Computed values

Compound & Space group & Case & Functional & Theoretical band gap [eV] \\
\hline
monoclinic Mg$_2$PbI$_6$ & C2/m & - & DSH & 3.89 \\
FrInTe2 & P63/mmc & on the lattice of FrLuTe2 & WC & 0.32 \\
tetragonal ordered Sr$_{0.75}$Ca$_{0.25}$Br$_2$ & I4/mmm & +3% axial strain along [001] at fixed cross-section & DFT-PBEsol & 3.86 \\
trigonal SnSi$_5$ & P3m1 & (0001) biaxial strain, ε = +3% & B3PW91 & 1.19 \\